Calculated properties

reaction of TaF5 with HBr to form TaBrF4 and HF in the gas phase
functional: ωB97X-D3(BJ)
Ta-Br distance (new bond, first product): 2.41 angstrom
first-product Mayer bond order for the newly created Ta–Br bond: 1.18
net atomic charge of Ta in the first product by Hirshfeld partitioning: 0.90 e
H-F bond length in the second product (bond formed by the reaction): 0.93 angstrom
H–F Mayer bond order in the second product (new bond): 0.97